Calculations on the reaction Ir(acac)3* → Ir(acac)2* + acac* on Ir(211) precovered with 5.5 H per nm² (1.82 nm² cell, acac: acetylacetonate) with rev-vdW-DF2 (remark: this method missed its lab check on clean surfaces' barriers; DFT didn't follow the whole path) yield an activation barrier from the adsorbed reactant of 1.21 eV.

With RPBE//rev-vdW-DF2, we obtain for Zn(C2H5)(acac)(ads) → Zn(acac)(ads) + C2H5(ads) over Co(0001) (acac: acetylacetonate) (remark: a bond is so stretched that an adsorbate may be little more than its pieces; the reactant is unbound in this method, so this means little; the top lies below the separated reactants or products) an activation barrier from the adsorbed reactant of -0.02 eV.

With RPBE//rev-vdW-DF2, we obtain for SiCl4(ads) → SiCl3(ads) + Cl(ads) on Mo3Si(110) (Si termination, Si precoverage 8.9 nm⁻²) (lateral cell area: 1.35 nm²) (remark: the reactant is unbound in this method, so this means little) an activation barrier from the adsorbed reactant of 1.44 eV.

With rev-vdW-DF2, we obtain for the reaction dmap* → CH3CHCH2N(CH3)CH3* + O* on Al/Cu-terminated θ-CuAl2(101) (dmap: 1-dimethylamino-2-propoxide) (remark: this method missed its lab check; the barrier may be too low, as DFT didn't follow the whole path) an activation barrier from the adsorbed reactant of 1.14 eV.

Calculations on Al–F bond cleavage in adsorbed Al(CH3CH(CH2)CH3)F to give adsorbed Al(CH3CH(CH2)CH3) and F on Al/Ru-terminated RuAl(110) with optB88-vdW//rev-vdW-DF2 (remark: the same calculation in rev-vdW-DF2 missed its lab check; the top lies below the separated reactants or products) yield an activation barrier from the adsorbed reactant of 0.44 eV.

Calculations on the surface step Ni(CO)4(ads) → Ni(CO)3(ads) + CO(ads) on Al/Ni-terminated NiAl(110) with a preadsorbed CH3 coverage of 5.3 nm⁻² (lateral cell area: 0.94 nm²) with r²SCAN+rVV10//rev-vdW-DF2 (remark: the same calculation in rev-vdW-DF2 missed its lab check on clean surfaces' barriers) yield an activation barrier from the adsorbed reactant of 0.19 eV.

With r²SCAN+rVV10//rev-vdW-DF2, we obtain for the surface reaction CCO_ads → C2_ads + O_ads on Rh(211) with 3.7 × 10¹⁴ cm⁻² of preadsorbed CHC (lateral cell area: 1.07 nm²) (remark: the same calculation in rev-vdW-DF2 missed its lab check on clean surfaces' barriers; the barrier may be too high, as the path starts above the reactants' lowest state; the layer rearranges into a higher form than its reference, and a lower one may exist; the slab's lower magnetic state isn't used) an activation barrier from the adsorbed reactant of 2.68 eV, a reverse activation barrier from the separately adsorbed products of 1.58 eV and an energy of the transition state less that on the clean surface, both relative to the gas of 1.32 eV.

Calculations on splitting of chemisorbed AlH(CH3)2Cl into adsorbed Al(CH3)2Cl and a hydrogen adatom on Al-terminated Ni2Al3(10-11) with RPBE//rev-vdW-DF2 yield an activation barrier from the adsorbed reactant of 0.42 eV.

Calculations on the reaction MoCp(CO)2(NO)* → MoCp(CO)2* + NO* on Mo(110) precovered with 9.1 NH per nm² (lateral cell area: 1.75 nm²) with rev-vdW-DF2 (remark: this method missed its lab check on clean surfaces' barriers; the layer has a lower arrangement that the search missed; the layer rearranges into a higher form than its reference, and a lower one may exist) yield an activation barrier from the adsorbed reactant of 0.86 eV, an energy of the transition state relative to the gas-phase reactant of -4.32 eV and an energy of the transition state less that on the clean surface, both relative to the gas of 1.31 eV.

Calculations on the reaction Ru(cymene)(chd)* → Ru(cymene)* + chd* on Ru(10-15) (chd: 1,3-cyclohexadiene, cymene: p-cymene) with r²SCAN+rVV10//rev-vdW-DF2 (remark: the same calculation in rev-vdW-DF2 missed its lab check; an adsorbate's ring lies on the surface, and has nearly left its metal) yield an activation barrier from the adsorbed reactant of 0.54 eV.

With RPBE//rev-vdW-DF2, we obtain for CH2C(O)CHC(CH)O* → CH2C(O)CHCO* + CH* on Pt(111) an activation barrier from the adsorbed reactant of 0.93 eV.

Calculations on SiH3CH3* → SiH2CH3* + H* over RuSi(110) in the CsCl structure type, Ru/Si-terminated, carrying 8.2 CH3/nm² (lateral cell area: 0.97 nm²) with r²SCAN+rVV10//rev-vdW-DF2 (remark: the same calculation in rev-vdW-DF2 missed its lab check on clean surfaces' barriers; the surface itself rearranges; the layer rearranges into a higher form than its reference, and a lower one may exist) yield an activation barrier from the adsorbed reactant of 0.33 eV, a reverse activation barrier from the separately adsorbed products of 0.82 eV, an energy of the transition state relative to the gas-phase reactant of 0.01 eV and an energy of the transition state less that on the clean surface, both relative to the gas of 1.42 eV.

With rev-vdW-DF2, we obtain for the reaction CoCl2* → CoCl* + Cl* on Si-terminated CoSi2(111) precovered with 9.0 Cl per nm² (1.12 nm² cell) (remark: this method missed its lab check on clean surfaces' barriers; the surface itself rearranges; the layer rearranges into a higher form than its reference, and a lower one may exist; an adsorbed state may be short-lived; the saddle has no imaginary mode on a rigid slab; may include a further rebuilding of the surface; the saddle is mainly another motion than the bond's breaking) an activation barrier from the adsorbed reactant of 0.60 eV.

Calculations on bond scission in Ta(CH3O)4(NH)* to give Ta(CH3O)4* and NH* on the N-terminated ε-TaN(10-11) slab with RPBE//rev-vdW-DF2 yield an activation barrier from the adsorbed reactant of 0.21 eV.

Calculations on the surface reaction SiCl2I_ads → SiCl2_ads + I_ads on Ti5Si3(0001), Si/Ti termination with rev-vdW-DF2 (remark: this method missed its lab check; the program warned about an electronic state) yield an activation barrier from the adsorbed reactant of 0.60 eV.

Calculations on the reaction cyclo[C(CH3)CH2CH2CHCH]* → MeCpH* + H* on Si-terminated ZrSi2(021) (axes c < a < b) (MeCpH: 1-methylcyclopentadiene) with rev-vdW-DF2 (remark: this method missed its lab check) yield an activation barrier from the adsorbed reactant of 1.16 eV.